DFT results

W5Mo2N7 [P-6m2, No. 187], under 6 GPa by DFT-r2SCAN => volume change -1.525 %